First-principles data

With r²SCAN+rVV10, we obtain for rhombohedral Ga₂O₃(0001) with a TaN(101̄0) [P6̄2m] overlayer (remark: this method failed a lab check: work of separation) a work of separation of 2.89 J/m².
With r²SCAN+rVV10 with HSE06 band edges, we obtain for I-42d MgGeAs2(101) on I-42d AgGaSe2(101), fit 2 (remark: this method missed its lab check) a valence offset (film less substrate) of 0.41 eV and a conduction offset (film less substrate) of 0.54 eV.